Simulation summary

Compound & Symmetry & System & Functional & Result \\
\hline
Rb3O & P63/mcm & - & r2SCAN, for the best-conducting or the mean polarisation & photon energy at which the imaginary part of the interband dielectric function reaches 1 (highest-conductivity polarization or polarization average) 1.48 eV; lowest plasmon excitation energy (polarization-averaged or polarized along the best-conducting direction) 1.32 eV \\
Ni5HfO4(BO3)2 & Pnma & - & r2SCAN+U & magnetic moment 0.00 Bohr magnetons per atom \\
CaTh2CuAs3Te & C2 & - & DFT (r2SCAN) & bulk modulus 65 GPa \\
Nb4MoC5 & R-3m & - & DFT (r2SCAN) & formation enthalpy -0.48 eV per atom \\
LiZrPtIn & F-43m & temperature: 600, bands: hse06, carriers: holes, doping: 19 & perturbation theory (r2SCAN) & AMSET input high-frequency relative permittivity 16.9 \\
CsLuMg6S8 & R-3m & - & hybrid DFT (HSE06) & magnetic moment 0.00 Bohr magnetons per atom \\
BaAu12 & Fm-3c & - & DFT (r2SCAN) & volume 20.9 Å3/atom \\
CuCd & Pm-3m & - & r2SCAN+rVV10 & shear modulus 33 GPa; Young's modulus of elasticity 90 GPa \\
Cs3KO & P63/mmc & - & DFT (r2SCAN) & shear modulus 2 GPa; Young's modulus of elasticity 6 GPa \\
AlNbO4 & I41md & - & hybrid DFT (HSE06) & calculated smallest valence-to-conduction band separation at the same k-point 3.76 eV; calculated band gap in the presence of spin-orbit coupling 3.76 eV; volumetric mass density 4.97 g/cm3; E_compound − E_competing phases 77 meV atom⁻¹ \\
Sc2NiCu & Fm-3m & - & DFT (r2SCAN) & volumetric mass density 5.42 g/cm3; E_compound − E_competing phases 5 meV atom⁻¹; E_coh per atom 4.50 eV per atom; Fermi-level density of states 0.72 per eV per atom \\
Zr2Al5Si & P21/m & (121) surface & DFT (r2SCAN) & work function 4.05 eV \\